Simulation summary

r2SCAN+rVV10 gives a Ge2Te3(0001) slab (P-31m) (outermost layer 3 Te, subsurface Ge) a work function φ of 5.07 eV.
r²SCAN gives a Hf3Zn3N(100) slab (Fd-3m) (outermost layer 4 Hf, subsurface Hf) a work function φ of 3.66 eV.
r²SCAN predicts that a gamma-Nb4N3(100) slab (outermost layer Nb4N3, subsurface Nb4N3) has a work function φ of 3.10 eV.
r²SCAN gives the (100) surface of ScPd5S (P4/mmm) (ending in half a plane of ScPd2 over Pd3S) a work function φ of 4.19 eV.
r²SCAN gives the (10-12) surface of LaYAg2Sn2 (P3m1) (ending in Ag over Sn) a work function φ of 3.58 eV.
r²SCAN gives a RuIrO4(110) slab (Cmmm) (outermost layer O, subsurface Ru) a work function φ of 5.72 eV.
r²SCAN gives an YNi6Si4(10-10) slab (P-6m2) (outermost layer a half-occupied layer of Y, subsurface Ni) a work function φ of 3.51 eV.
r²SCAN gives a LaIr2GaSi(001) slab (P4/nmm) (outermost layer La, subsurface Ir) a work function φ of 2.09 eV.
r²SCAN predicts that a HfMnGe(0001) slab (P-62m) (outermost layer Mn3Ge2, subsurface Hf3Ge) has a work function φ of 4.32 eV.
r²SCAN predicts that an Y7Rh3(10-10) slab (P6_3mc) (outermost layer Y, subsurface 2 Y) has a work function φ of 2.89 eV.
r²SCAN predicts that a La3Ir2(0001) slab (R-3) (outermost layer La, subsurface 3 La) has a work function φ of 2.57 eV.
r²SCAN predicts that a Pt3Ge2(010) slab (Pnma) (outermost layer Ge, subsurface 2 Pt) has a work function φ of 4.79 eV.
r²SCAN gives a Cu2Cr3TaS8(0001) slab (R-3m) (outermost layer a half-occupied layer of S, subsurface Cu) a work function φ of 5.39 eV.
r²SCAN gives a Cu3O2(01-12) slab (R-3m) (outermost layer a half-occupied layer of Cu, subsurface O) a work function φ of 5.70 eV.
r²SCAN predicts that the (0001) surface of CePt2B (P6222) (ending in CePt2 over B) has a work function φ of 3.30 eV.
r²SCAN predicts that a cubic Ti2C(110) slab (outermost layer Ti2C, subsurface Ti2C) has a work function φ of 2.87 eV.
r²SCAN gives the (110) surface of Mg2VRh5B2 (P4/mbm) (ending in half a plane of V over MgRh2) a work function φ of 4.23 eV.
r²SCAN gives the (10-1) surface of NiPt3Si4 (P21/m) (ending in PtSi over Pt) a work function φ of 5.07 eV.
r2SCAN+rVV10 predicts that a La4Bi3(100) slab (I-43d) (outermost layer a half-occupied layer of La, subsurface Bi) has a work function φ of 2.87 eV.
r²SCAN predicts that an ordered Ta0.5Nb2.5C2(001) slab (C2/m) (outermost layer Nb, subsurface Nb and C) has a work function φ of 3.62 eV.
r²SCAN gives a SrPdAgGe2(101) slab (I-4m2) (outermost layer a half-occupied layer of Sr, subsurface Ag) a work function φ of 2.62 eV.
r²SCAN gives a BaRu2P2(103) slab (I4/mmm) (outermost layer Ru, subsurface BaP2) a work function φ of 3.67 eV.
r2SCAN+rVV10 predicts that a NaYbP2S6(001) slab (P-1) (outermost layer S (out of PS), subsurface S and P) has a work function φ of 4.31 eV.
r²SCAN predicts that a tetragonal Heusler Rh2MnSb(101) slab (outermost layer Rh, subsurface Sb) has a work function φ of 4.41 eV.
r²SCAN predicts that a Th2Pd2In(201) slab (P4/mbm) (outermost layer Pd, subsurface Th) has a work function φ of 3.41 eV.
r²SCAN predicts that a CrB-type PrNi(110) slab (outermost layer Pr, subsurface Ni) has a work function φ of 2.27 eV.
r²SCAN gives a SrCo2Al9(10-10) slab (P6/mmm) (outermost layer SrAl, subsurface 2 Al) a work function φ of 3.68 eV.
r²SCAN predicts that a Fe14CoGe(110) slab (Cmmm) (outermost layer FeGe (out of Fe3Ge), subsurface 4 Fe) has a work function φ of 4.62 eV.
r²SCAN gives a V6CrMn(011) slab (Amm2) (outermost layer 2 V, subsurface VMn) a work function φ of 3.89 eV.
r²SCAN gives a La6Co13Sn(101) slab (I4/mcm) (outermost layer La, subsurface Co and LaCo) a work function φ of 2.52 eV.
r²SCAN predicts that the (0001) surface of Pd3Tl2S2 (R-3m) (ending in half a plane of Tl over S) has a work function φ of 4.57 eV.
r²SCAN predicts that a Zr2Ga3(010) slab (Fdd2) (outermost layer Zr, subsurface Ga) has a work function φ of 3.08 eV.